DFT results

Formula	Case	Theory	Remark	Result
gas-phase dissociative ionization e⁻ + SiCl2(py) → SiCl2 + pyridine⁺ + 2 e⁻	py: pyridine	ωB97M-V//ωB97X-D3(BJ)	not checked against measurements	thermochemical threshold energy at 0 K 10.12 eV
Si-N bond breaking by H2O (HF-assisted, aqueous, Si3N4 cluster model Si(NH₂)₃-N(SiH₃)₂)	3 extra explicit H2O, [etchant] = 1 M, associative pathway	ωB97M-V/SMD//B3LYP-D4	this method missed its lab check	electronic energy of the sixth intermediate relative to the separated reactants (adduct) -104.6 kJ/mol; electronic energy of the seventh transition state relative to the separated reactants (Si-N breaks) -94.8 kJ/mol; electronic energy of the product complex relative to the separated reactants -164.8 kJ/mol
OH-terminated amorphous SiO₂ (4.1 OH nm⁻²)	(2,4-dimethylpentadienyl)(ethylcyclopentadienyl)ruthenium adsorbed on a full inhibitor layer of butylphosphonic acid (bound by BuPO3H2 + OH* → PC4H10O3* + H2O; 3.4 per nm²), less one molecule per cell,, 1.45 nm² surface unit cell	optB88-vdW//r2SCAN+rVV10	not checked against measurements; one patch of a glass that a learned potential made; the slab has a lower form	molecular adsorption energy (negative if bound) -1.31 eV
WHF₃⁻ + F dissociation channel of electron attachment to an isolated WHF₄ molecule	-	ωB97M-V//ωB97X-D3(BJ)	not checked against measurements; a ground state's spin is unsure	thermochemical threshold energy at 0 K 3.40 eV
Si₀.₅Ge₀.₅(100)(2×1) with one H per dimer atom	etch step (*Si)2(*SiH)GeF + HF(g) → (*Si)2GeF2 + *SiH2 (HF breaking the Ge-Si dimer bond), initial first coordination shell of one Ge: F at 1.76 Å and Si at 2.40, 2.41, 2.45 Å, in-plane cell area 1.22 nm²	r2SCAN+rVV10	one random arrangement of the alloy	Ge-F distance at the transition state (a bond that the reaction forms) 2.15 Å; Si-H distance at the transition state (a bond that the reaction forms) 2.05 Å; F-H distance at the transition state (a bond that the reaction breaks) 1.02 Å; Ge-Si distance at the transition state (a bond that the reaction breaks) 3.12 Å; lower bound on the transition state's imaginary frequency 235 cm-1
PtCl + Cl⁺ + 2e⁻ channel in the electron ionization of gas-phase PtCl₂	-	r2SCAN-D4//ωB97X-D3(BJ)	not checked against measurements	thermochemical threshold energy at 0 K 17.17 eV
single O atom adsorbed on the bare Ta-terminated θ-TaN(0001) surface	-	transition-state theory on rev-vdW-DF2	the same calculation in r2SCAN+rVV10 missed its lab check on barriers	rate per path of hopping in the easiest direction (25 °C) 0.0014 s⁻¹; rate per path of hopping in the easiest direction (100 °C) 2.2 s⁻¹; rate per path of hopping in the easiest direction (250 °C) 9600 s⁻¹; rate per path of hopping in the easiest direction (400 °C) 1e+06 s⁻¹
V_O + 2 H near the a-Al₂O₃/a-InGaZnO₄ interface	5.1 Å into the a-Al₂O₃ from interface 1	r2SCAN	one site in one model; the passivant doesn't stay bonded at the defect; the same calculation in HSE06 missed its lab check	transition level above valence band of amorphous InGaZnO4 (+4/+2) 1.25 eV
Si(nPr)Cl3 adsorbed on bare W(110)	coverage 0.88 per nm², reacted: split into SiC3H7 (on W) and 3 × Cl (on W), 3 Si-Cl bonds opened	rev-vdW-DF2	the same calculation in r2SCAN+rVV10 missed its lab check; other products may be lower	reactive adsorption energy from the gas (negative if exothermic) -5.18 eV
HfO₂(-111) (monoclinic, clean surface)	one impact of a neutral 25 eV H atom, incident along the normal, aimed at a point 0.1 Å from the highest Hf atom, on a line that passes 1.69 Å from O at the top and 0.10 Å from Hf 0.9 Å below the top, slab at 0 K	RPBE molecular dynamics	not checked against measurements; one trajectory, not a mean	greatest depth of the H (below the host's highest atom, negative above it) 0.09 Å; greatest recoil energy of any of the slab's atoms 0.54 eV
alpha-alumina	O monovacancy (V_O), charge state -2	r2SCAN	such values missed their lab check	initial-state O 1s binding-energy shift from the perfect crystal (one atom 2.6 Å from the defect's centre, the lower in value of 2 sorts there) -0.90 eV; initial-state O 1s binding-energy shift from the perfect crystal (one atom 2.6 Å from the defect's centre, the higher in value of 2 sorts there) -0.70 eV; initial-state O 1s binding-energy shift from the perfect crystal (one atom 2.7 Å from the defect's centre, the 4th highest in value of 4 sorts there) -1.37 eV; initial-state O 1s binding-energy shift from the perfect crystal (one atom 2.7 Å from the defect's centre, the 3rd highest in value of 4 sorts there) -0.93 eV; initial-state O 1s binding-energy shift from the perfect crystal (one atom 2.7 Å from the defect's centre, the 2nd highest in value of 4 sorts there) -0.83 eV; initial-state O 1s binding-energy shift from the perfect crystal (one atom 2.7 Å from the defect's centre, the highest in value of 4 sorts there) -0.60 eV
N dopant at the O site of amorphous In-Zn-O with cation ratio In:Zn = 1:5	-	HSE06	a learned potential made the glass; not checked against measurements, and a related check on crystals missed; a single hole may be bound too weakly	standard deviation over sites of the transition level (+1/0) 0.33 eV; standard deviation over sites of the transition level (0/-1) 0.15 eV; standard deviation over sites of the transition level above valence band (+1/0) 0.35 eV; standard deviation over sites of the transition level above valence band (0/-1) 0.17 eV